Simulation summary

compound, space group, method, calculated band-gap energy [eV]
orthorhombic NiCoB2, Pmc21, LDA, 0.00